First-principles data

We ran r2SCAN+rVV10 on B₂Cl₉Tl₃ in P1̄ and found that its formation energy is -1.17 eV per atom. When CrMoO₅Sr₂ in I4mm is calculated with r²SCAN, the formation energy is -2.47 eV per atom. When GeYZr in I4/mmm is calculated with r²SCAN, the formation energy is -0.79 eV per atom. When Mn2Ni2Ga in I4/mmm is calculated with r2SCAN+rVV10, the formation energy is -0.29 eV per atom. When LiO₆OsW in Pbcn is calculated with r2SCAN+rVV10, the formation energy is -1.83 eV per atom. We ran r²SCAN on RuVO4 in Cm (no spin) and found that its formation energy is -1.90 eV per atom. We ran r²SCAN on pentavanadium octasulfide (V₅S₈) in C2/m and found that its formation energy is -1.20 eV per atom. When Ge₂Mn₃Sb in Cmcm is calculated with r²SCAN, the formation energy is -0.15 eV per atom.